Computed values

Nb2GaP [R-3m] by DFT-PBEsol → heat of formation -0.49 eV/atom
Ba2SnPb3O6 [P1] by DFT-PBEsol → bulk modulus K 37 GPa
MgAgAsS₄ [I4̄, no. 82] by AM05 → reciprocal of the direction-averaged inverse hole effective mass 1.444 m_e
Cd3ZnSe4 [P-43m], at 10 GPa by DFT-r2SCAN (remark: without LO-TO splitting) → highest phonon wavenumber at q = 0 (without LO–TO splitting) 251 cm^-1
ordered InAs₀.₂₅P₀.₇₅ [Cm, no. 8] by HSE12s → computed Eg^dir 1.194 eV
GeClBr [C2/m, no. 12], under 4 GPa pressure by rVV10 → lowest zone-center optical phonon frequency (negative if imaginary) 50.73 cm^-1
RhAgCs₂F₆ [Fm3̄m, no. 225] by DFT-PBEsol (remark: without LO-TO splitting) → highest phonon wavenumber at q = 0 (without LO–TO splitting) 477 cm^-1
Ag2GeSSe2 [Imm2] by DFT-HSE06 → heat of formation -0.24 eV/atom
HgAg₂GeSe₃Te [Cm, no. 8], under 4 GPa pressure by DFT (LDA) → volume per atom 23.7 A^3/atom
ordered Cu₃In₀.₅Al₀.₅ [P6̄m2, no. 187] by DFT (LDA) (remark: doubtful: it includes the strain energy of another functional's geometry) → heat of formation -0.09 eV/atom
Zr3SnO8 [I-42m] by DFT-PBEsol (remark: doubtful: the cell and its end members may not have kept one structure) → mixing energy relative to ZrO₂ and SnO₂ in the P42/nmc structure -7.970 meV per atom
GaInV₄C₂ [P6̄m2, no. 187] by WC → electronic DOS in a window of about ±0.2 eV centered on the Fermi energy 0.592 states/eV per atom